DFT results

At the LDA level, V5RhSi2 [P-4m2] shows a N(E) within ~0.2 eV of E_F of 0.703 states/eV per atom.
According to r2SCAN, Pd₂CaP₂ [P4/mmm] has a N(E) within ~0.2 eV of E_F of 0.312 states/eV per atom, a Drude plasma energy ħω_p averaged over directions of 4.688 eV, a basal-plane Drude plasma energy ħω_p of 4.443 eV, a c-axis Drude plasma frequency of 5.142 eV, a mean ρ_0 × λ over crystal directions of 16.31 10⁻¹⁶ Ω m² and a ρλ figure of merit for basal-plane transport of 18.34 10⁻¹⁶ Ω m².
At the r2SCAN level, NiPdGe [P4/nmm] ((110) biaxial strain, ε = +1.5%) shows a N(E) within ~0.2 eV of E_F of 0.176 states/eV per atom, an energy difference ΔE with respect to the unstrained lattice of 5.783 meV/atom and a mean in-plane stress (negative in compression) of 4.434 GPa.
At the HSE12s level, RuO₂ (ruthenium oxide) [P4₂/mnm] (+0.5% uniaxial strain parallel to [100]) shows a N(E) within ~0.2 eV of E_F of 0.128 states/eV per atom, an energy difference ΔE with respect to the unstrained lattice of 0.122 meV/atom and a uniaxial stress σ (positive in tension) of 0.783 GPa.
According to SCAN, HfZrMoGa [P4mm] has a N(E) within ~0.2 eV of E_F of 0.579 states/eV per atom and an average Fermi velocity of 4.212 10⁵ m/s.
According to WC, Mo₄WNb [Cmm2] has a N(E) within ~0.2 eV of E_F of 0.526 states/eV per atom.
According to r2SCAN, RuMnHf₂ [Fm-3m] (lattice fixed to that of Ta₂MnRu) has a N(E) within ~0.2 eV of E_F of 0.646 states/eV per atom, an average Fermi velocity of 4.642 10⁵ m/s and a highest spin moment of any atom of 0.372 μB.
At the PBEsol+SOC level, Mo₃HfN₄ [Pm-3m] (lattice fixed to that of HfTi₃N₄) shows a N(E) within ~0.2 eV of E_F of 0.712 states/eV per atom.
At the rVV10 level, Pt₅Ta [Cmmm] shows a N(E) within ~0.2 eV of E_F of 0.756 states/eV per atom.
At the PBEsol level, AlTi₂TaB [P4/mmm] shows a N(E) within ~0.2 eV of E_F of 0.580 states/eV per atom, a modulus of rigidity (Hill average) of 96.68 GPa, a VRH Young's modulus of 240.6 GPa, a C11 of 328.5 GPa, a C12 of 51.78 GPa and a C13 of 68.57 GPa.
According to r2SCAN, ordered Sn₀.₂Ge₀.₈ [R3m] has a N(E) within ~0.2 eV of E_F of 0.030 states/eV per atom.
According to PBEsol+SOC, ScZrCoZn [P4mm] (+3% shear strain between [001] and [100]) has a N(E) within ~0.2 eV of E_F of 0.816 states/eV per atom, a highest spin moment of any atom of 0.795 μB and a largest single-atom μ_orb (magnitude) of 0.040 μB.
At the OFR2 level, Pt₂Ta [Cmcm] (+0.75% uniaxial strain parallel to [100]) shows a N(E) within ~0.2 eV of E_F of 0.388 states/eV per atom, an energy difference ΔE with respect to the unstrained lattice of 0.992 meV/atom and a uniaxial stress σ (positive in tension) of 2.676 GPa.
According to PBEsol, PdLaCa [Cmcm] has a N(E) within ~0.2 eV of E_F of 0.889 states/eV per atom, a modulus of rigidity (Hill average) of 12.47 GPa, a VRH Young's modulus of 33.52 GPa, a ν_VRH of 0.345, a longitudinal sound speed in the polycrystalline material of 3.171 km s⁻¹ and a transverse elastic wave velocity in the polycrystal of 1.544 km s⁻¹.
According to BEEF-vdW, NiSi [Pmmn] (+4.5% shear strain between [010] and [100]) has a N(E) within ~0.2 eV of E_F of 0.305 states/eV per atom, an average Fermi velocity of 5.633 10⁵ m/s, an energy difference ΔE with respect to the unstrained lattice of 8.853 meV/atom and a shear stress τ of 5.363 GPa.
According to LDA, WTlOBr4 [C2/m] (+0.8% biaxial strain in the (100) plane) has a N(E) within ~0.2 eV of E_F of 0.860 states/eV per atom.
According to HSE06, CuRuMoW [Pmm2] has a N(E) within ~0.2 eV of E_F of 0.551 states/eV per atom, an average Fermi velocity of 5.140 10⁵ m/s, a modulus of rigidity (Hill average) of 80.80 GPa, a VRH Young's modulus of 221.1 GPa, a ν_VRH of 0.368 and a longitudinal sound speed in the polycrystalline material of 5.431 km s⁻¹.
According to PBEsol, MoTa₅ [P-3m1] has a N(E) within ~0.2 eV of E_F of 1.113 states/eV per atom, a modulus of rigidity (Hill average) of 70.27 GPa, a VRH Young's modulus of 190.3 GPa, a C11 of 307.2 GPa, a C12 of 174.0 GPa and a C13 of 172.9 GPa.
At the LDA+U+SOC level, BiPtEr [F-43m] (remark: doubtful: the cells may be in different spin or electronic states, so their differences needn't come from the stated change) shows a N(E) within ~0.2 eV of E_F of 1.021 states/eV per atom and a largest single-atom μ_orb (magnitude) of 4.859 μB.
When Au4Mn (I4/m) is measured, the ordered moment is 4.15 μB (for Mn, ordered alloy). According to WC, Au₄Mn [I4/m] has a N(E) within ~0.2 eV of E_F of 0.324 states/eV per atom, a spin polarization ratio near the Fermi energy of -7.00 % and a highest spin moment of any atom of 4.048 μB.
According to WC, ZnNiY₂ [P4/mmm] has a N(E) within ~0.2 eV of E_F of 0.616 states/eV per atom and an average Fermi velocity of 4.584 10⁵ m/s.
At the LDA (VWN) level, Pb₂CGe [P6₃mc] shows a N(E) within ~0.2 eV of E_F of 0.333 states/eV per atom.
At the LDA level, Zn₅Au [P-62m] (at 5 GPa) shows a N(E) within ~0.2 eV of E_F of 0.157 states/eV per atom.
At the SCAN level, PtV [P4/mmm] (remark: doubtful: the average over energy may be far from the value at the Fermi level itself, and can even change the other way) shows a N(E) within ~0.2 eV of E_F of 0.579 states/eV per atom.
According to r2SCAN+rVV10, Al2InGa [P4/mmm] (remark: doubtful) has a N(E) within ~0.2 eV of E_F of 0.376 states/eV per atom and an average Fermi velocity of 12.65 10⁵ m/s.
According to r2SCAN, AgCo₂Zr₂ [Immm] ((001) biaxial strain, ε = +0.75%) has a N(E) within ~0.2 eV of E_F of 0.560 states/eV per atom, a spin polarization ratio near the Fermi energy of -2.34 %, a highest spin moment of any atom of 0.953 μB, an energy difference ΔE with respect to the unstrained lattice of 1.264 meV/atom and a mean in-plane stress (negative in compression) of 1.602 GPa.
According to mBEEF, alpha-Sn [Fd-3m] (+0.5% biaxial strain in the (110) plane) has a N(E) within ~0.2 eV of E_F of 0.048 states/eV per atom, an energy difference ΔE with respect to the unstrained lattice of 0.379 meV/atom and a mean in-plane stress (negative in compression) of 0.367 GPa.
According to LDA (VWN), PdTi₅ [Cmmm] (+3% uniaxial strain parallel to [100]) has a N(E) within ~0.2 eV of E_F of 1.528 states/eV per atom.
According to LDA (VWN), Ga₂AgAu₂ [P-3m1] has a N(E) within ~0.2 eV of E_F of 0.291 states/eV per atom.
According to r2SCAN, Ir₃Mg [Imm2] has a N(E) within ~0.2 eV of E_F of 0.445 states/eV per atom and an average Fermi velocity of 5.829 10⁵ m/s.
At the vdW-DF3-opt2 level, V₄NbZr [F-43m] shows a N(E) within ~0.2 eV of E_F of 1.686 states/eV per atom.
According to HSE06, Mo₂WTa [Cmmm] has a N(E) within ~0.2 eV of E_F of 0.348 states/eV per atom and an average Fermi velocity of 7.512 10⁵ m/s.